DFT results

| Compound | Case | Functional | Remark | Lower limit of log10 of the uptake rate on Ru(0001) over that on SiO2 (150 °C) | Upper limit of log10 of the uptake rate on Ru(0001) over that on SiO2 (150 °C) |
|---|---|---|---|---|---|
| clean Ru(0001) compared with amorphous SiO2 with an OH density of 4.1 nm⁻² | initial uptake of bis(hexafluoroacetylacetonato)copper with no inhibitor, precursor at 10 Pa | transition-state theory on r²SCAN+rVV10 (no better than guessing on published processes) | this method missed its lab check on sticking probabilities; first steps on ideal surfaces, not a film's selectivity; one patch of a glass that a learned potential made; the limits are for a further step that takes 1 s or no time; the slab has a lower form; this approach missed its lab check on selectivity; uptake on Ru(0001) may be too high | 0.0 | 3.2 |